Simulation summary

orthorhombic CaOS3Sr3 in Amm2 / r2SCAN / cell volume per atom: 24.7 Å³ per atom
RbLi2F3 in Immm / PBEsol / softest optical mode frequency at q = 0 (negative if unstable): 96.10 1/cm / one-third of the trace of the high-frequency dielectric tensor: 2.194 / zero-frequency electronic refractive index (directional average): 1.481
NaKAuP in Ama2 / MACE-MPA-0 (machine-learned potential) / softest optical mode frequency at q = 0 (negative if unstable): 35.81 1/cm
Nb2Ru2CN in Pm / r²SCAN+SOC / E_form: -0.25 eV/atom